{"compound": "monoclinic Gd2O3", "space_group": "C2/m", "method": "DFT (PBEsol)", "net magnetization [μ_B/atom]": 2.80}
{"compound": "tolbachite (copper(II) chloride)", "method": "LDA (VWN)", "net magnetization [μ_B/atom]": 0.00}
{"compound": "B2 HgMn", "system": "ε_[001] = +1%, uniaxial", "method": "DFT (PBE)", "net magnetization [μ_B/atom]": 0.00}
{"compound": "Fe4CoPtNi2", "space_group": "#123", "method": "DFT (PBE)", "net magnetization [μ_B/atom]": 1.84}
{"compound": "Hf3Co3Ge2Si", "space_group": "P-6", "method": "DFT (LDA)", "remark": "doubtful", "net magnetization [μ_B/atom]": 0.00}
{"compound": "BaSr2Mn6O12", "space_group": "#143", "method": "DFT (r2SCAN)", "net magnetization [μ_B/atom]": 1.14}
{"compound": "CaPbRu2O6", "space_group": "#121", "method": "DFT (PBE)", "net magnetization [μ_B/atom]": 0.34}
{"compound": "B2 cobalt monosilicide", "method": "hybrid DFT (HSE06)", "net magnetization [μ_B/atom]": 0.47}
{"compound": "MoReS3Se", "space_group": "#156", "method": "DFT (LDA)", "net magnetization [μ_B/atom]": 0.00}
{"compound": "RbMnAs3O9", "space_group": "#188", "method": "DFT (r2SCAN)", "net magnetization [μ_B/atom]": 0.00}
{"compound": "Ti5TaC4", "space_group": "#156", "method": "RPBE", "net magnetization [μ_B/atom]": 0.07}
{"compound": "TiVO3", "space_group": "#161", "system": "ε_biax = +2% in the (10-10) plane", "method": "DFT (PBE)", "net magnetization [μ_B/atom]": 0.00}
{"compound": "Bi2MnFeO6", "space_group": "#146", "method": "RPBE", "remark": "doubtful: the run may have ended in a false, metastable or unconverged electronic or spin state", "net magnetization [μ_B/atom]": 0.05}
{"compound": "MnFePt2Ni4", "space_group": "#12", "system": "ε_[001] = +2.25%, uniaxial", "method": "DFT (PBEsol)", "net magnetization [μ_B/atom]": 1.22}
{"compound": "vanadium dioxide", "space_group": "#87", "method": "LAK", "net magnetization [μ_B/atom]": 0.33}
{"compound": "VSnS4", "system": "isolated sheet", "method": "DFT (PBE)", "net magnetization [μ_B/atom]": 0.12}